Calculations on a Si atom (bonded to 3 N at 1.79 to 2.07 Å; 3.5 Å from the defect's centre; 6.2 Å into the amorphous Si3N4 from the interface) at an N vacancy (charge -3; 4.6 Å into the amorphous Si3N4 from the interface) in a stack of layer of SiO$_2$ on top of Si$_3$N$_4$ with r2SCAN ΔSCF on HSE06 geometries (remark: atoms' shifts narrowly missed their lab check; one small model of the interface; atoms move off their sites; the frozen core made Si's shifts 12% too large in test molecules; not converged with the cell's size) yield a Si 2p core-level shift relative to the same atom in the defect-free structure of -3.28 eV.
Calculations on the reaction B-O + H2O → B-OH + H-O of one molecule with one B-O bond in borosilicate glass (Si$_{30}$B$_8$O$_{72}$ model, Si:B = 15:4) (average of 3 typical bonds) with r2SCAN on r2SCAN+rVV10 geometries (remark: the same calculation in r2SCAN+rVV10 missed its lab check on reaction energies; the glass is a bond-switching model) yield a ΔE$_{rxn}$ (vs. free molecule + empty glass, negative = favourable) of -0.11 eV.
With HSE06 ΔSCF on r2SCAN+rVV10 geometries, we obtain for an N atom (in C6H20AlN3; bonded to H, 2 C and Al; donating an H bond to O) of reacted Al(NMe2)3 (turned into C6H20AlN3 (with H2 from the slab, on O)) on SiO$_2$ (amorphous, 4.1 surface OH per nm²) (coverage 0.69 × 10¹⁴ cm⁻²) (remark: its lab check passed, but had no case like this; one small patch, and a learned potential made the glass; the surface is metastable, as it has a lower form; other products may be lower) a binding energy E$_b$ of the nitrogen 1s level with respect to the vacuum level of the surface without adsorbates (calibrated to one measured line) of 406.16 eV.
Calculations on a Si dangling bond (backed by three Si) near the interface of SiO2 on Si(001) under 1.5% biaxial compression (0.9 Å into the Si from interface 2, Fermi level at the VBM of Si, against H2 molecules) with hybrid DFT (HSE06) (remark: one site in one model; not checked against measurements) yield a defect formation energy at charge +1, measured from the H-passivated configuration of the site of 1.32 eV, a defect formation energy at charge 0, measured from the H-passivated configuration of the site of 1.10 eV and a defect formation energy at charge -1, measured from the H-passivated configuration of the site of 1.90 eV.
Calculations on the reaction HCOOH* → CHOH* + O* on Rh(111) precovered with 6.0 CO per nm² (1.01 nm² cell) with RPBE//rev-vdW-DF2 (remark: not checked against measurements) yield a Δ$_r$E for separately adsorbed species of 1.00 eV.
With DFT (PBEsol), we obtain for Pd5 cluster on Cu(111) (lowest total energy among the structures sampled, no cluster-surface reaction) (remark: the same calculation in r2SCAN+rVV10 missed its lab check; a larger cell may hold a lower, longer shape) a binding energy of one atom to the rest of the adsorbed cluster, relative to an isolated adatom (positive if bound) of 0.74 eV.
With DFT (r2SCAN), we obtain for C on O's site in beta-Ga2O3 [C2/m] (on the O site with 4 Ga neighbours at a mean 2.01 Å, net spin 1 μB at charge -1 and 0 μB at charge -2, in a metastable form at charge -1) (remark: such barriers missed their lab check, and real ones can be far lower) a classical electron trapping barrier from configuration-coordinate potential energy curves, defect charge -1 before capture of 0.06 eV and a ΔE$_b$ for e⁻ capture (Marcus), initial charge state -1 of 0.05 eV.
Calculations on a freestanding 0.68 nm thick membrane with (110) surface orientation, made of WSi$_2$ [I4/mmm, no. 139] (3 layers of atoms, upper face decorated with ordered nitrogen adatoms at an areal density of 5.6 nm⁻²) with RPBE on rescaled r2SCAN geometries (remark: not checked against measurements) yield a surface binding energy per adsorbed N atom with respect to ½ N$_2$ (negative if favourable, not ZPE-corrected) of -0.22 eV.
Calculations on interstitial F neighboring interstitial F in wurtzite GaN (charge -1, spin 1/2, about Cs symmetry, nucleus: Ga with 4 N at 1.90 to 1.97 Å, 1.9 Å from the atom with the most spin, mean of 2 alike) with hybrid DFT (HSE06) (remark: the isotropic part lacks core polarization) yield a principal value of A(⁶⁹Ga) closest to zero of -87.7 MHz, a middle principal value of A(⁶⁹Ga) by magnitude of -88.8 MHz and a largest-magnitude principal value of the ⁶⁹Ga hyperfine tensor of -93.9 MHz.
Calculations on an isolated Ru adatom on an (0001)-oriented hcp Ru surface (in a larger supercell of 150 lattice sites, no surface reconstruction) with RPBE (remark: not checked against measurements) yield an energy of formation relative to the bulk of 1.24 eV.
With optB88-vdW//rev-vdW-DF2, we obtain for H transfer from adsorbed N$_2$H$_4$ to adsorbed acac, giving Hacac* + NH$_2$NH*, on Ir(111) (Hacac: acetylacetone (enol), acac: acetylacetonate) (remark: not checked against measurements) a Δ$_r$E for separately adsorbed species of -0.18 eV.
Calculations on the model's 4 O atoms bonded to two Hf in the amorphous HfO2 in a stack of Al-doped HfO$_2$/SiO$_2$ gate stack on Si(001) with PBEsol on HSE06 geometries (remark: atoms' shifts narrowly missed their lab check; one small model of the interface; includes this model's interface dipole) yield an avg. initial-state O 1s CLS w.r.t. the average BE within a-SiO$_2$ on the upper channel face of -0.05 eV, a lowest O 1s binding energy shift in the initial-state approximation with respect to the average line position within the amorphous SiO$_2$ on top of the channel of -0.12 eV and a maximum initial-state contribution to the O 1s chemical shift with respect to the interior average of the amorphous SiO$_2$ on the channel's upper surface of 0.01 eV.
With DFT (r2SCAN), we obtain for O interstitial defect in amorphous InGaZnO$_4$ (charge 0, as a peroxide ion, with O bonded to Ga at 1.99 Å, Zn at 2.06 Å, In at 2.30 Å, and O bonded to Zn at 1.99 Å, Zn at 2.20 Å) (remark: a learned potential made the glass; the holes would rather be in the valence band) a d(O–O) of 1.501 Å, a highest harmonic wavenumber of the defect with the host atoms frozen of 827 1/cm and a mean q$_{Bader}$ of that O of -0.72 e.
Calculations on the reaction Ag* + Cl* + CH4(g) → Ag(CH3)* + HCl(g) at a top Ag atom (originally bonded to 4 Cl) on (100) AgCl (1.81 nm² supercell) with ωB97M-V//r2SCAN+rVV10 (remark: not checked against measurements; includes a rearrangement of the surface; the whole slab distorted, so it may not be the real surface) yield an energy of reaction for ligand uptake of 2.67 eV.
With HSE06 (relaxed in HSE06), we obtain for H at an interstitial site in amorphous In-Zn oxide (In:Zn = 1:1 at. ratio) (structure 4, 162 atoms per cell, E$_F$ = E$_C$, μ = ½E(H$_2$)) (remark: a learned potential made the glass; not checked against measurements) a minimum E$_{form}$ over sites (q = -1, non-hydride structures omitted at q = -1) of 0.85 eV.
With DFT (r2SCAN), we obtain for interstitial Ni in TiSi$_2$ [Fddd, no. 70] a QTAIM atomic charge q(Ni) of -2.03 e, a magnetic moment on the Ni atom of 0.0 μB, a relaxation volume ΔV$_{rel}$ of 15.8 Å³, a closest Ni-Si contact of 2.06 Å and a closest Ni-Ti contact of 2.55 Å.